H_i in amorphous InGaZnO4 generated with a cooling rate of 270 K/ps, 168-atom sample no. 7, Fermi level at the conduction band minimum, against ½H2 by HISS (remark: a learned potential made the glass; the activation energy is too high, to judge by measurements) → E_f + Em (lowest formation energy, long-range migration barrier), q = +1 0.67 eV